At the LDA on r2SCAN+rVV10 geometries level, a shorted capacitor of polar (Pca21) Hf0.5Zr0.5O2 (111) between Pt(111) electrodes (6 cation planes thick, ordered alloy, fcc Pt strained to fit the film, abrupt single-domain model, polarization counted from cubic fluorite, with 1 O removed for each outermost cation at its top interface, polarized away from the top interface) (remark: not checked against measurements; an electrode reconstructed in the reference capacitor; includes any change in the interface's reconstruction) shows an energy change from the stoichiometric interface (relative to O2 at 0 K, uncorrected) of 3.24 eV per O removed.